Simulation summary

tetragonal LaSbTe in P4/nmm, 121Sb Mössbauer spectrum by r2SCAN+rVV10 -> Sb isomer shift relative to InSb -1.20 mm/s, Sb Mössbauer quadrupole coupling constant e²qQ 20.61 mm/s, principal component of the electric field gradient at the antimony site -47.0 ×10²¹ V/m², asymmetry parameter η of the Sb EFG tensor 0.00